Computed values

DD-PBE0 on HSE06 geometries predicts that the Ga–O complex (Ga_Al–O_N) in Al1 N1 (charge 0, spin 1/2, about Cs symmetry, nucleus: N with 4 Al at 1.89 to 1.90 Å, 3.6 Å from the atom with the most spin, mean of 2 alike) (remark: this charge is never the stable one) has a ¹⁴N isotropic hyperfine coupling constant of 6.65 MHz, a ¹⁴N dipolar HFCC A_dip (A∥ = A_iso + 2A_dip) of 0.47 MHz, a quadrupolar coupling constant CQ for nitrogen-14 of 0.25 MHz and a ∫(ρ↑ − ρ↓) dV over the atom's Voronoi cell of 0.013 electrons.